First-principles data

r2SCAN+rVV10 run on tetragonal P42/nmc ZrO2 containing 6.25 Y atoms per 100 cation sites and 1.56 compensating vacancies per 100 O sites (dopants successively filling adjacent cation sheets normal to the polar phase's [010] direction), Zr30Y2O63 cell at its equilibrium lattice parameters finished: unit-cell volume per cation site = 33.72 Å^3
r2SCAN+rVV10 run on antipolar orthorhombic Pbca HfO2 with a magnesium cation fraction of 3.12% and a compensating oxygen-vacancy concentration of 1.56% of O sites, coherent with the (001) plane of the polar phase at -1% biaxial strain, in its own most stable orientation, one SQS supercell (Hf31MgO63) finished: unit-cell volume per cation site = 32.61 Å^3, average biaxial film stress σf (compressive negative) = -3.3 GPa